Computed values

compound & symmetry & method & remark & alloy formation enthalpy from the P63/m parent compounds SiSb$_2$O$_7$ and SiAs$_2$O$_7$ [meV/atom] \\
\hline
SiSbAsO7 & P63 & DFT-r2SCAN & doubtful: the cell and its end members may not have kept one structure & 16.99 \\